PBE0-D3(BJ)//ωB97X-D3(BJ) run on reactant complex of the gas-phase abstraction Ru(cod)(CO)3 + O → Ru(cyclo[CH2CH2CHCHCH2CHCHCH])(CO)3 + OH, triplet; cod: 1,5-cyclooctadiene (remark: not checked against measurements) finished: ΔH(298 K) relative to separated reactants = -114.6 kJ/mol
r2SCAN+rVV10 run on Cl2 on α-cristobalite SiO2 (101) with 4.9 F per square nanometre, undissociated, 0.61 molecules/nm² finished: surface preparation energy (distortion to the adsorption geometry) = 0.01 eV, adsorbate strain energy (distortion/interaction analysis) = 0.00 eV, interaction energy between the deformed adsorbate and the deformed surface = -0.29 eV, ΔEc,nl on adsorption (nonlocal dispersion term) = -0.16 eV, zero-point energy change upon adsorption (ΔZPE) = 0.01 eV, highest-frequency harmonic mode of the adsorbate = 550 1/cm
r2SCAN+rVV10//rev-vdW-DF2 run on CH3CHOH adsorbed on the Ru(0001) surface precovered with 5.9 × 10^14 CH3/cm², 1.02 nm² surface supercell (remark: the same calculation in rev-vdW-DF2 missed its lab check on clean surfaces) finished: formation energy referenced to gas-phase CH4, H2O and H2 = 1.80 eV, adsorption energy penalty vs. the clean surface (positive = weaker binding) = 0.56 eV
ωB97X-D3(BJ) run on gas-phase ligand exchange Hf(N(CH3)2)3Cp + BH3 → HfH(N(CH3)2)2Cp + BH2N(CH3)2 finished: S(products) − S(reactants) at 298 K and 1 bar = 11.7 J/(mol K), ZPE contribution to the enthalpy of reaction = 10.2 kJ/mol
r2SCAN meta-GGA run on near-interface O vacancy in HfO2/Si(001), 2.7 Å deep in a-HfO2 from interface 1 (top (001) surface of Si) (remark: one site in one model; one charge is only metastable; the same calculation in HSE06 missed its lab check) finished: +1/0 CTL with respect to the VBM of Si = 1.06 eV
r2SCAN meta-GGA run on a-In-Ga-O (cation ratio In:Ga = 1:1), O atom (bonded to 1 In and 2 Ga; 3.72 Å from the defect) (the higher in coupling of 2 such) at interstitial H (charge -1; as a hydroxyl; nearest metals In at 2.4 Å, Ga at 2.6 Å, In at 2.8 Å, Ga at 3.1 Å and Ga at 3.3 Å) (remark: such values missed their lab check; a learned potential made the glass; metals trap two of the electrons, and in HSE06 such forms are almost never as stable as charge +1) finished: C_Q(¹⁷O) = 4.72 MHz, quadrupole asymmetry parameter η = 0.46
HISS run on N on O's site in amorphous Ga-Zn oxide (Ga:Zn = 1:2), at an O site originally bonded to Ga at 1.85 Å, Zn at 2.01 Å, Zn at 2.01 Å, Zn at 2.10 Å (remark: a learned potential made the glass; not checked against measurements, and a related check on crystals missed; a single hole may be bound too weakly; one site in one model; may include the glass's own relaxation) finished: Ec − ε(+1/0) = 2.01 eV, Ec − ε(0/−1) = 2.13 eV, ε(+1/0) − Ev = 1.69 eV, ε(0/−1) − Ev = 1.56 eV
r2SCAN+rVV10 run on H-terminated Ge(110) (one H per surface Ge atom), etch step (*Ge)(*GeH)2GeBr + HF(g) → (*Ge)(*GeH)GeBrF + *GeH2 (HF breaking the Ge-Ge chain bond), 1.36 nm² supercell (remark: its k-points omit Γ, so the gap may be too wide) finished: calculated gap between the highest occupied and lowest unoccupied levels of the thin slab before reaction, including surface states = 2.11 eV, calculated thin-slab energy gap at the reaction saddle point, taking surface states into account = 1.48 eV, calculated bandgap of the thin slab with surface states in the adsorbed-product configuration = 1.81 eV
optB86b-vdW on r2SCAN geometries run on MoN [Pnma, orthorhombic], vacancy-assisted Rh migration, replacing molybdenum, paired with a molybdenum vacancy, axes b < c < a, rich limits from the pure elements or spontaneous vacancy formation, competing compounds not considered (remark: the same calculation in r2SCAN missed its lab check; the perfect host can distort, which makes this less sure; diffusion in real samples may be far faster) finished: Ea for diffusion, equilibrium cv, Mo-rich = 3.64 eV, Ea for diffusion, equilibrium cv, N-rich = 2.57 eV
rev-vdW-DF2 run on AbC AcB-stacked ZrSSe on SnS2, with ZrSSe ordered Se-Zr-S from the bottom, stacking order: bottom → top, anions: uppercase, in-plane lattices: strained to match (remark: not checked against measurements) finished: VB edge position relative to E_vac on the upper side = -5.943 eV, E_CBM w.r.t. the vacuum above the top surface = -5.455 eV
HSE06 hybrid DFT run on monoclinic Ga2O3, substitutional Mo on the Ga site, charge +1, spin 1, on the Ga site with 6 O at a mean 2.00 Å, about C1 symmetry, nucleus: Ga with 4 O at 1.82 to 1.87 Å, 3.36 Å from the atom with the most spin finished: ⁶⁹Ga quadrupole coupling constant = 19.7 MHz, η = 0.10, spin-up minus spin-down electron count in the atom's Voronoi cell = 0.006 electrons, PAW-sphere s spin population of the atom = 0.004 electrons, PAW-sphere p spin population of the atom = 0.004 electrons, d-projected spin magnetization within the atom's PAW sphere = 0.001 electrons
HSE06 hybrid DFT run on N substituting for O near the a-Al2O3/a-InGaZnO4 interface, d = 2.7 Å from interface 2 into a-InGaZnO4, first shell 1 Ga / 2 In / 1 Zn (remark: one site in one model; this method missed its lab check) finished: isotropic 14N hyperfine splitting constant of the atom bearing the most spin density, in the +2 charge state = 44.2 MHz
a mean-field microkinetic model on r2SCAN+rVV10//rev-vdW-DF2 (worse than guessing on published processes) run on MoF6/Si3H8 thermal ALD of MoSi2 on Mo/Si-terminated tetragonal MoSi2(110), doses: 10 Pa for 2 s then 100 Pa for 10 s, with 5 s purges (remark: this model missed its lab check; some by-products' volatility is assumed; saturation is unsure, as dense layers rebuild the surface; no growth of MoSi2; that may be false, as this functional puts deposition too far uphill; the amount may depend on the film's assumed reach) finished: net growth per cycle (GPC) of Mo at 100 °C = 0.00 atoms/nm², net growth per cycle (GPC) of Si at 100 °C = 0.00 atoms/nm², net growth per cycle (GPC) of Mo at 200 °C = 0.00 atoms/nm², net growth per cycle (GPC) of Si at 200 °C = 0.00 atoms/nm²
optB88-vdW//rev-vdW-DF2 run on Ir(CH2CHCH2)3* + O* → Ir(CH2CHCH2)2(CH2CCH2)* + OH* on Ir(111) (5.0 O/nm² precoverage), 1.61 nm² surface supercell (remark: the same calculation in rev-vdW-DF2 missed its lab check on clean surfaces' barriers; the clean surface's cell may differ in width) finished: change in transition-state energy from the clean surface, with both energies relative to the gas = 0.06 eV
r2SCAN+rVV10//rev-vdW-DF2 run on the reaction AlH* → Al* + H* on Al/Cu-terminated η2-CuAl(001) (axes b < c < a) (remark: the same calculation in rev-vdW-DF2 missed its lab check) finished: reaction barrier measured from the adsorbed reactant = 0.78 eV
r2SCAN meta-GGA run on amorphous In-Ga oxide (In:Ga = 1:5), O atom (bonded to 1 In and 2 Ga; 3.98 Å from the defect) at an O vacancy holding one H (charge -1; as H on metal; the missing O was bonded to 1 In and 2 Ga; nearest metals Ga at 1.3 Å, Ga at 2.0 Å, In at 2.2 Å, Ga at 3.5 Å and Ga at 3.6 Å) (remark: not checked against measurements; a learned potential made the glass; metals trap two of the electrons, and in HSE06 such forms are almost never as stable as charge +1; without the cell's charged background, about 0.2 eV higher per unit of positive charge; with the core hole its sign may differ) finished: initial-state oxygen 1s core-electron binding energy minus its mean value in the film without defects = 0.22 eV, initial-state O 1s core-level shift (CLS) from the same atom's binding energy in the pristine structure = -0.07 eV
r2SCAN meta-GGA run on a-InGaZnO (In:Ga:Zn = 1:4:1), O atom (bonded to 3 Ga and 1 Zn; 3.49 Å from the defect) at an O vacancy holding two H (charge 0; as two H on metals; the missing O was bonded to 1 In, 1 Ga and 2 Zn; nearest metals Zn at 1.9 Å, Zn at 2.0 Å, In at 2.2 Å, Ga at 2.3 Å and Ga at 3.6 Å) (remark: such values missed their lab check; a learned potential made the glass; includes a lasting rearrangement of the glass) finished: C_Q(¹⁷O) = -2.91 MHz, quadrupole asymmetry parameter η = 0.49
RPBE on r2SCAN+rVV10 geometries run on lone hafnium adatom on suspended monolayer 1H-WSe2 with one W and three of its coordinating Se atoms missing, cut from the upper surface (remark: the same calculation in r2SCAN+rVV10 missed its lab check) finished: adsorption energy at the most stable site, relative to the isolated atom (positive = bound) = 7.62 eV, energy of the most strongly bound site measured from the adatom state on the pristine sheet = -6.63 eV
a mean-field microkinetic model on r2SCAN+rVV10//rev-vdW-DF2 (worse than guessing on published processes) run on thermal Ni(EtCp)2/H2O ALD of Ni on Ni(111), doses: 10 Pa for 2 s then 100 Pa for 10 s, with 5 s purges (remark: this model missed its lab check; the model has no sink for the precursor's carbon, so any that stays limits growth; self-limited growth) finished: net growth per cycle (GPC) of Ni at 400 °C = 1.8 atoms/nm²
r2SCAN on r2SCAN+rVV10 geometries run on unfunctionalized (0001) face of hexagonal La2O3, surface O atom (bonded to 2 La, and to C of the adsorbate; 1.2 Å above the adsorbate-free surface's top heavy atom) beside reacted hexafluorobutadiene (split into 3 × F (on La) and C4F3 (on La and O)), θ = 0.83 nm⁻² (remark: other products may be lower; a little less sure, as it converged slowly) finished: atoms-in-molecules (AIM) charge on O with the core vacancy present and its charge counted = -0.75 e
HSE06 on r2SCAN geometries run on added Co atom in a-Sc2O3, charge state +1, EF at midgap, averaged over the lowest-energy site of each cell (remark: not checked against measurements; a learned potential made the glass) finished: solution energy relative to an isolated Co atom = -2.77 eV
ωB97M-V/SMD//B3LYP-D4 run on Ga(OH)F(H2O)-NHGa(OH)2(H2O) + H2O2(aq) Ga-N bond-cleavage step without O-O scission, on a cluster model of GaN, microsolvated by 3 extra waters, 1 mol/L etchant, metal binds the entering ligand first (remark: this method missed its lab check; the change with temperature is unreliable; the metal has fewer neighbors than in many solids, so may react far more easily than its film; the metal may hold too few waters; ωB97M-V's barriers on metals are below measured ones; forms with a further bridge, which can be much lower, were left out) finished: largest free energy barrier at 80 °C measured from the reactants or any preceding minimum = 75.7 kJ/mol, decadic logarithm of the Eyring–Polanyi rate per bond in s⁻¹ at 80 °C with etchant at 1 mol dm⁻³ = 1.7
r2SCAN meta-GGA run on P diffusion along the Σ9 (221)[1-10] symmetric tilt grain boundary in fcc Rh (remark: this method missed its lab check) finished: Arrhenius activation energy for diffusion along [1-10], including any point-defect formation term = 0.77 eV, Arrhenius activation energy for diffusion along [11-4], including any point-defect formation term = 2.94 eV
r2SCAN+rVV10 run on Al,Mo-codoped polar orthorhombic HfO2 (Pca2₁) with 12.5% Al and 6.25% Mo on the cation sites, zero stress, one Hf26Al4Mo2O64 special quasirandom structure (SQS) finished: effective number of nearest neighbors of O = 3.0, average length of bonds to O = 2.062 Å
HSE06 on r2SCAN geometries run on a-InGaZnO (In:Ga:Zn = 1:2:1), Ga atom (bonded to 4 O; 3.05 Å from the defect) at an O vacancy holding one H (charge +1; as H on metal; the missing O was bonded to 1 In and 2 Ga; nearest metals Ga at 1.8 Å, In at 2.3 Å, Zn at 2.8 Å, Zn at 2.8 Å and Zn at 3.1 Å) (remark: such values missed their lab check; a learned potential made the glass) finished: ⁷¹Ga NMR quadrupolar coupling parameter C_Q = 8.4 MHz
r2SCAN+rVV10 run on polar orthorhombic (Pca21) Hf0.5Zr0.5O2 with Ca on 3.12% of the cation sites and Ta on 6.25% of the cation sites, stress-free, one quasi-random Zr15Hf14Ta2CaO64 cell finished: effective number of nearest neighbors of Ca = 6.8, average length of bonds to Ca = 2.297 Å, effective number of nearest neighbors of O = 3.4, average length of bonds to O = 2.131 Å
LAK on r2SCAN geometries run on a-InGaZnO (In:Ga:Zn = 4:1:1), In atom (bonded to 6 O at 2.05 to 2.53 Å), quenched structure 5, no defects (remark: such values missed their lab check, which had only other elements; a learned potential made the glass) finished: quadrupole coupling constant C_Q of ¹¹⁵In = 228 MHz
r2SCAN + harmonic transition-state theory run on TiB2 [P6/mmm], N migration by the interstitial mechanism, in the fastest direction, along [001], under 1 bar of N2, as if the solution stayed dilute and no compound formed (remark: not checked against measurements; one hop wasn't confirmed by a DFT saddle, so a barrier may be higher; reaching this path from the most stable site may cost more) finished: log₁₀[Φ/(atoms m⁻¹ s⁻¹)] at 100 °C = -50.7, log₁₀[Φ/(atoms m⁻¹ s⁻¹)] at 400 °C = -20.2, log₁₀[Φ/(atoms m⁻¹ s⁻¹)] at 800 °C = -6.1
r2SCAN+rVV10 run on a shorted capacitor of polar (Pca21) Hf0.5Zr0.5O2 (001) between Au(111) electrodes, 8 cation planes thick, ordered alloy, fcc Au strained to fit the film, abrupt single-domain model, polarization counted from cubic fluorite, polarized from bottom to top, with one O moved from the film's outermost layer into the electrode at the top interface, one per 79 Å², neutral cell, planes counted from the interface that the polarization points away from (remark: not checked against measurements; an electrode reconstructed; the defect may be spread over several sites) finished: average atoms-in-molecules (AIM) charge per cation in cation layer 7 = 2.67 e, average atoms-in-molecules (AIM) charge per cation in cation layer 8 = 2.52 e
PBEsol on HSE06 geometries run on monoclinic ZrO2, substitutional Ge on the Zr site neighboring substitutional Sr on the Zr site, charge -1, spin 1/2, about C1 symmetry, nucleus: Zr with 7 O at 2.07 to 2.21 Å, 2.16 Å from the atom with the most spin (remark: this charge is never the stable one; the isotropic part lacks core polarization) finished: ⁹¹Zr anisotropic hyperfine coupling constant b (A∥ = a + 2b) = 0.26 MHz
DFT-LDA run on polar Pca2₁ HfO2 containing Lu on 6.25% of cation sites together with compensating O-site vacancies on 1.56% of O sites, (001) film, -2% biaxial strain, one Hf30Lu2O63 SQS (remark: not checked against measurements) finished: unit-cell parameter a = 5.085 Å, cell parameter b = 4.888 Å, lattice constant c = 5.094 Å
r2SCAN+rVV10 run on Si(100)-(2×1), with one OH and one H on each dimer, and every OH on the same side of the row, band of the Hf-Cl stretch of Cl bonded to Hf (3 modes per cell) at the reacting site before the step O-H* + O-HfCl3* → (O)2HfCl2* + HCl (earlier: HfCl4 binds at O-H and loses Cl as HCl), 1.2 nm² cell finished: ω_harm (lowest mode of the band) = 349 1/cm, highest harmonic frequency in the band = 375 1/cm, harmonic frequency (E ⊥ surface) = 370 1/cm, harmonic frequency ω as probed by a surface-parallel IR field = 364 1/cm